First-principles data

Q: What does N12 give for a neutral Zn-on-Pt antisite (8-fold site) in La2Pt3Zn4In (P-4m2) (30-atom cell)?
A: The density of states N(E) averaged over approximately EF ± 0.4 eV is 0.578 states/eV per atom.

Q: What does rev-vdW-DF2 give for lead substituting for tin (PbSn) in fluorite-type PtSn₂ (1 out of 16)?
A: The density of states N(E) averaged over approximately EF ± 0.4 eV is 0.365 states/eV per atom.